Simulation summary

[LDA] Rb4PbP2 [R-3m]: lowest Γ-point phonon frequency excluding acoustic modes (imaginary reported as negative) = -136.0 cm^-1